Calculated properties

monoclinic Pd3SrP [No. 12], Au_Pd center (12-fold site), 1 in 18
functional: r²SCAN-L
DOS within ~0.4 eV of EF: 0.407 states/eV per atom

cubic InNiCoZr [No. 216]
functional: DFT (PBEsol)
DOS within ~0.4 eV of EF: 0.822 states/eV per atom
degree of spin polarisation around EF: -9.56 %
maximum local spin moment: 0.622 Bohr magnetons

tetragonal Al4Ga2AuLa [No. 123], Hg_Ga center, 1 in 8
functional: WC
DOS within ~0.4 eV of EF: 0.260 states/eV per atom

trigonal Co2Rh7 [No. 162]
functional: r²SCAN+rVV10
remark: not the ground state
DOS within ~0.4 eV of EF: 1.236 states/eV per atom
degree of spin polarisation around EF: -9.21 %
maximum local spin moment: 2.255 Bohr magnetons

trigonal Sn5Cu4Au2Pd [No. 156], Mn_Cu center (site 1 of 4), 1 in 12
functional: r2SCAN meta-GGA
DOS within ~0.4 eV of EF: 0.400 states/eV per atom
degree of spin polarisation around EF: -2.24 %
maximum local spin moment: 3.604 Bohr magnetons

trigonal GaInPSb [No. 156], Si_P center, 11.1% Si
functional: DFT (PBEsol)
DOS within ~0.4 eV of EF: 0.166 states/eV per atom

D022 Al3Ta [No. 139], Sb_Al center (site 1 of 2), 1 in 27
functional: DFT (PBEsol)
DOS within ~0.4 eV of EF: 0.274 states/eV per atom

tetragonal Ru2Ba3O7 [No. 139], Cl_O center (site 2 of 3), 3.57% Cl
functional: r²SCAN+D3(BJ)
DOS within ~0.4 eV of EF: 0.310 states/eV per atom
degree of spin polarisation around EF: -69.94 %
net spin magnetic moment per cell: 16.05 Bohr magnetons
maximum local spin moment: 1.353 Bohr magnetons

tetragonal HfScSb [No. 129]
functional: BLYP
DOS within ~0.4 eV of EF: 0.836 states/eV per atom

Mo3Al8 [C2/m]
functional: DFT (PBEsol)
DOS within ~0.4 eV of EF: 0.203 states/eV per atom

Nb2Mn3Ge [R-3m]
functional: DFT-LDA
DOS within ~0.4 eV of EF: 1.144 states/eV per atom
degree of spin polarisation around EF: 38.24 %
maximum local spin moment: 0.919 Bohr magnetons

hexagonal Sn3Ti5 [No. 193], Cd_Sn center, 1 in 12
functional: DFT (PBEsol)
DOS within ~0.4 eV of EF: 0.936 states/eV per atom